First-principles data

* BrPoY (Pmmn): r²SCAN+rVV10 shifted to the HSE06 gap refractive index n_a at 589 nm 2.88, n (E ∥ b, λ = 589 nm) 3.26, refractive index at 589 nm for light polarized along c 2.51